Crystal; System; Functional; Remark; O 1s core-level binding energy (CLBE, from the surface's pre-adsorption vacuum level, aligned to one measured peak) [eV]; O 1s relative binding energy (substrate line set to zero) [eV]
amorphous SiO2 with 4.1 OH per nm²; "surface O atom (bonded to Si, and to Si of the adsorbate; 0.5 Å below the adsorbate-free surface's top heavy atom; one of 2 alike) beside the adsorbed product of the step O-H* + O-Si(SiCl3)Cl2* → (O)2Si(SiCl3)Cl* + HCl (earlier: Si2Cl6 binds at O-H and loses Cl as HCl; SiCl3 = trichlorosilyl), coverage 0.69 per nm²"; HSE06 ΔSCF on r2SCAN+rVV10 geometries; "its lab check passed, but had no case like this; one small patch, and a learned potential made the glass; the surface is metastable, as it has a lower form; the product may have lower forms"; 538.16; -0.01